DFT results

Calculations on the initial uptake of dimethylbis(methylcyclopentadienyl)hafnium after the inhibitor aniline (100 Pa; a layer with a one-molecule gap in each cell wherever it stays) on bare W(110) versus amorphous Si3N4 with 4.3 NH2 and 4.3 NH per nm² (precursor at 10 Pa) with transition-state theory on r2SCAN+rVV10 (no better than guessing on published processes) (remark: this method missed its lab check on sticking probabilities; first steps on ideal surfaces, not a film's selectivity; one patch of a glass that a learned potential made; the slab has a lower form; this approach missed its lab check on selectivity; uptake on W(110) may be too high) yield a log10(R_W(110)/R_Si3N4) for uptake at 150 °C of 9.1, a log10(R_W(110)/R_Si3N4) for uptake at 250 °C of 8.7 and a log10(R_W(110)/R_Si3N4) for uptake at 350 °C of 8.4.